{"compound": "Al4Se3SH4", "space_group": "P1, No. 1", "method": "rVV10", "remark": "doubtful: the cell and its end members may not have kept one structure", "energy of mixing from AlSeH and AlSH in the P1 structure [meV/atom]": 3.588}